First-principles data

| Compound | Symmetry | System | Theory | Remark | Result |
|---|---|---|---|---|---|
| Ce3GeO8 | I-42m | - | DFT (r2SCAN) | - | bulk elastic modulus 166 GPa |
| CSbTi2 | P63/mmc | spin-orbit: if heavy | Eliashberg theory (on r2SCAN's linear response, with PBEsol's spin-orbit correction) | - | T_c (isotropic Migdal–Eliashberg) 2.4 K; T_c (anisotropic Eliashberg, r2SCAN, any SOC correction included) 2.8 K; λ 0.56; r2SCAN logarithmically averaged phonon energy ħω_log, with the spin-orbit coupling correction if any 20.2 meV; Sommerfeld coefficient γ (r2SCAN, SOC-corrected where applicable) 9.59 mJ/(mol K²); clean-limit London penetration depth (r2SCAN, with any spin-orbit correction) 51 nm |
| La3AlO | Pm-3m | - | r2SCAN+rVV10, Reuss's bound at 300 K | - | Reuss bulk modulus at 300 K from dispersion-corrected r2SCAN 69.8 GPa |
| MgNiTi | P4/nmm | - | DFT (r2SCAN) | - | bulk elastic modulus 81 GPa |
| Al2SZr4 | Amm2 | - | r2SCAN+rVV10 | - | ω_p,mid/ω_p,max (principal values) 0.49; flat-surface solar absorptance 45 %; daylight transmittance at a film thickness of 10 nm 28 %; plasmonic quality factor −ε_1/ε_2 at 633 nm 0.00; reflectance R at λ = 633 nm 51 %; difference in %R between polarizations (λ = 633 nm) 11 points |
| SSe2Zr | P21/m | (10-2) face | r2SCAN+rVV10 | - | surface energy γ 0.31 J/m² |
| Ag2BGaSe4 | I-4 | - | AMSET without the carriers' screening of phonons (r2SCAN's bands fitted to HSE06's, with spin-orbit coupling) | - | AMSET thermopower at n = 10¹⁹ cm⁻³ and T = 600 K -161 μV/K; intrinsic electron–polar-phonon scattering rate at 600 K 57.6 per ps; Fröhlich scattering fraction for electrons in the impurity-free crystal at 600 K 88 %; σ (AMSET, n_e = 10¹⁹ cm⁻³, T = 600 K) 200 S/cm |
| Au3Ta | P4/nmm | - | DFT (r2SCAN) | - | bulk elastic modulus 170 GPa |
| GaN2Zr3 | P63/mmc | (10-12) face | DFT (r2SCAN) | - | surface energy γ 1.73 J/m² |
| As2Cu4K | R-3m | - | rev-vdW-DF2 | - | ρ 5.86 g/cm³; energy above the convex hull of competing phases -10 meV per atom; DOS at E_F 0.30 per eV per atom |
| Ni3Si2Y | Imma | - | r2SCAN, for the best-conducting or the mean polarisation | above a zero of ε1 at 1.44 eV that is too damped to count | first plasmon energy E_p (best-conducting or mean polarisation) 17.48 eV |
| AlO6Ta2 | Cmmm | gap: HSE06, wavelength: 589, thickness: 500 | r2SCAN with independent particles and HSE06's gap | - | variation of the optical absorption onset with polarisation 0.04 eV; α(589 nm) 3.20 per μm; theoretical maximum solar cell efficiency for a film 500 nm thick 29.1 %; high-frequency dielectric constant ε_∞ in the independent-particle approximation 5.92 |
| Se4SiY5 | I4/m | - | DFT (r2SCAN) | - | shear elastic modulus 48 GPa; Young's modulus 119 GPa |
| Cu4Si2Sr | Cmmm | (130) face | DFT (r2SCAN) | - | work function 3.71 eV |
| BiO6Sr2V | Cmc21 | - | r2SCAN+U | without LO-TO splitting | highest phonon wavenumber at q = 0 (without LO–TO splitting) 849 cm⁻¹ |
| AcAlO3 | Pm-3m | - | DFT (r2SCAN) | - | total magnetic moment per atom 0.00 μB/atom |
| Cu3Se4Ta | I-42m | - | r2SCAN+rVV10 | - | total magnetic moment per atom 0.00 μB/atom |
| AgAlSTe | I212121 | - | DFT (r2SCAN) | - | total magnetic moment per atom 0.00 μB/atom |
| RbLa2Ti2TaO10 | P4mm | - | DFT (r2SCAN) | - | total magnetic moment per atom 0.00 μB/atom |
| calcite-type BO3V | R-3c | - | r2SCAN+U | - | theoretical Kane energy E_P of the lowest direct interband transition 0.00 eV; theoretical absorption onset relative to the band gap 0.54 eV; birefringence (λ = 589 nm) 0.326; refractive index at 589 nm 1.95 |
| BaTe3 | P-421m | - | hybrid DFT (HSE06) | - | total magnetic moment per atom 0.00 μB/atom |
| Er5O12Rh2 | C2/m | - | hybrid DFT (HSE06) | 4f levels left out | theoretical E_g 0.76 eV |
| Gd3AlO | P4/mbm | - | hybrid DFT (HSE06) | - | theoretical E_g 0.00 eV |
| Tl3AsSe4 | Pnma | - | DFT (r2SCAN) | - | ΔH_f -0.35 eV/atom |